Computed values

rhombohedral TiVO3 [#161] was studied in DFT-PBE, where its volumetric mass density equals 4.74 g/cm³, its decomposition energy ΔEd (compound minus competing phases) equals 10 meV per atom and its E_coh equals 6.62 eV atom⁻¹.

Ba3Y2Mn4O11 [I4/mmm] was studied in DFT (r2SCAN), where its volumetric mass density equals 6.00 g/cm³, its decomposition energy ΔEd (compound minus competing phases) equals 2 meV per atom, its E_coh equals 5.75 eV atom⁻¹ and its total density of states (TDOS) at EF equals 0.08 per eV per atom.

Within r²SCAN+rVV10, orthorhombic PdAu2O4 [#71] is found to have a volumetric mass density of 10.23 g/cm³, a decomposition energy ΔEd (compound minus competing phases) of 30 meV per atom and an E_coh of 3.66 eV atom⁻¹.

tetragonal LiMg3Au2 [#99] was studied in DFT (r2SCAN), where its volumetric mass density equals 7.39 g/cm³, its decomposition energy ΔEd (compound minus competing phases) equals 67 meV per atom, its E_coh equals 2.72 eV atom⁻¹ and its total density of states (TDOS) at EF equals 0.28 per eV per atom.